Computed values

HCO adsorbed on Ir(111) with a precoverage of 3.9 CH nm⁻², in-plane cell area 1.03 nm² | rev-vdW-DF2 | nearest-neighbour C_ads–Ir_surf distance 1.95 Å | nearest-neighbour O_ads–Ir_surf distance 2.20 Å | adsorbate C–H bond length 1.11 Å | adsorbate C–O bond length 1.26 Å